DFT results

* ZnSiPAs (I2_12_12_1, No. 24): PBE+D3(BJ) calculated smallest direct gap 1.266 eV